Al4NAsSb2 in R3m, rhombohedral, on the lattice of Ga4NAsSb2
functional: LDA
electronic density of states near the Fermi level (within about 0.2 eV): 0.190 states/eV per atom

SnTe in Fm-3m, on the lattice of GeTe
functional: SCAN
remark: doubtful
electronic density of states near the Fermi level (within about 0.2 eV): 0.132 states/eV per atom